formula; space group; case; theory; remark; surface formation energy [J m⁻²]
ErRh3Be2; Imma; (031) surface; GGA-PBEsol; -; 2.13
(101)-oriented Y2MgNSe2F surface; P-1, #2; -; r²SCAN; -; 0.73
TaCoB3; Cmcm; (131) surface, no spin; r²SCAN; -; 2.23
(010)-oriented CaY2Te4 surface; Pnma, #62; -; r2SCAN+rVV10; -; 0.49
Re25Cd4; I-43m; (100) surface; r²SCAN; -; 2.54
Cs2HfO3; Cmcm; (311) surface; r2SCAN+rVV10; -; 0.62
(10-1)-oriented MgCdIn2I6 surface; P21/m, #11; -; r2SCAN+rVV10; -; 0.21
BaNd2Ir2H12Te; P21/m; (001) surface; r²SCAN; -; 0.24
C53O; F-43m; (110) surface; r²SCAN; -; 3.86
(01-12)-oriented Ba4Zn4Ge19 surface; R3c, #161; -; r²SCAN; perhaps lowered by a distortion; 0.76
(001)-oriented Cu2TaS4 surface; I-42m, #121; -; r2SCAN+D4; -; 0.14
(110)-oriented Mg4W13Ru12 surface; I-43m, #217; -; r²SCAN; -; 2.68